Simulation summary

Crystal & Symmetry & Theory & Remark & Total magnetic moment per atom [μB per atom] \\
\hline
LiVF5 & C2/c & r²SCAN+U & the magnetic order is undecided & 0.1 \\
KAs & P212121 & r²SCAN & - & 0.0 \\
Ti3Ir3Al2 & R3m & PBEsol & - & 0.0 \\
MnCoAl5 & Cmcm & r²SCAN & - & 0.0 \\
GaMnFe2 & I4/mmm & r²SCAN & the magnetic order is undecided & 2.3 \\
GaTl2LiF6 & Fm-3m & r²SCAN & - & 0.0 \\
Y2CaTe2Se2 & P2/m & r²SCAN & - & 0.0 \\
Fe5Mn5Si6 & Amm2 & r²SCAN & - & 1.5 \\
As2TeS2 & C2/m & rev-vdW-DF2 & - & 0.0 \\
cubic perovskite GaLaO3 & - & HSE06 & - & 0.0 \\
NiY2Ge & P21/m & r²SCAN & - & 0.0 \\
Cr2Li2O7 & C2/c & r²SCAN & - & 0.0 \\